Computed values

## clean (010) surface of β-Ga₂O₃, surface Ga atom (bonded to 5 O; 1.7 Å below the adsorbate-free surface's top heavy atom) beside intact adsorbed hexafluoroacetylacetone (enol), areal coverage of 0.73 per square nanometer
PBEsol ΔSCF on r²SCAN+rVV10 geometries results
remark: its lab check passed, but had no case like this; the surface is metastable, as it has a lower form; at best metastable, as a reacted form is lower; a bond of the surface opens
ΔBE(Ga 2p3/2) vs. the substrate peak: 0.02 eV